DFT results

Calculations on single-layer SnS with the SnS structure (at +4% biaxial strain, in a form with the polar displacement turned along the zigzag axis, on the polar form's lattice) with PBEsol (remark: not checked against measurements) yield an energy relative to the polar form of 10.77 meV per 4-atom cell.